alpha-quartz O2Si, Pd on the Si site (PdSi); DFT-HSE06 (remark: a charge may not be stable); lowest stable charge -4 e